BS4Y5 (I4/m) was studied in r²SCAN, where its formation energy from the elements equals -1.98 eV per atom.